Computed values

## a-InGaZnO4 (cooling rate 270 K/ps), O atom (bonded to 1 In, 1 Ga and 1 Zn; 3.90 Å from the defect) at interstitial H (charge -1; as H on metal; nearest metals In at 1.9 Å, In at 1.9 Å, Zn at 2.9 Å, Ga at 3.1 Å and Zn at 3.7 Å)
DFT (r2SCAN) results
remark: such values missed their lab check; a learned potential made the glass; usually not the lowest form at this charge
nuclear quadrupole coupling constant C_Q of ¹⁷O: 5.61 MHz
asymmetry parameter η of the electric field gradient tensor: 0.39